DFT results

DFT-LDA run on orthorhombic La2Pd2ZnHgGa4 (space group C222) (remark: doubtful: it includes the strain energy of another functional's geometry) finished: mixing enthalpy with respect to I-4m2 LaPdZnGa2 and I-4m2 LaPdHgGa2 = -5.078 meV per atom